Compound; Symmetry; System; Method; Remark; Result
tetragonal Pt4NiPd3Si4; I-42m, #121; -; WC; -; density of states within about 0.4 eV of the Fermi level 0.187 states/eV per atom
Au2InSn2Sb; P-4m2; -; DFT-LDA; -; density of states within about 0.4 eV of the Fermi level 0.434 states/eV per atom
trigonal BaSr3Al8; P3m1, #156; lattice fixed to that of BaCa3Al8; rev-vdW-DF2; -; density of states within about 0.4 eV of the Fermi level 0.475 states/eV per atom
orthorhombic LaAgPt2Al2; Cccm, #66; -; r2SCAN+SOC; doubtful; density of states within about 0.4 eV of the Fermi level 0.503 states/eV per atom
tetragonal MgNiPdAl; I4/mmm, #139; -; r2SCAN meta-GGA; -; "density of states within about 0.4 eV of the Fermi level 0.422 states/eV per atom; highest zone-centre vibration of the computed cell 334.6 cm⁻¹; energy of mixing from MgNi2Al and MgPd2Al in the P4/mmm structure 25.95 meV/atom"
tetragonal Ti4Cr4C3N; I4mm, #107; -; vdW-DF-cx; -; density of states within about 0.4 eV of the Fermi level 0.412 states/eV per atom
tetragonal La6InAgZn4; I4/mmm, #139; lattice fixed to that of Y6InAgZn4; DFT (PBEsol); -; density of states within about 0.4 eV of the Fermi level 0.845 states/eV per atom
PbSi2Ge3; P3m1; on the lattice of SnSi2Ge3; HSE06 hybrid DFT; -; density of states within about 0.4 eV of the Fermi level 0.125 states/eV per atom
monoclinic In3Te2; C2/m, #12; -; DFT (PBEsol); -; density of states within about 0.4 eV of the Fermi level 0.345 states/eV per atom
orthorhombic NbWMo2Si8; Pmmm, #47; -; optPBE-vdW; -; density of states within about 0.4 eV of the Fermi level 0.238 states/eV per atom
trigonal Hf3ZrS2; P-3m1, #164; -; optB88-vdW; -; density of states within about 0.4 eV of the Fermi level 0.354 states/eV per atom
zinc-blende GaBi; F-43m, #216; -; TM; -; density of states within about 0.4 eV of the Fermi level 0.102 states/eV per atom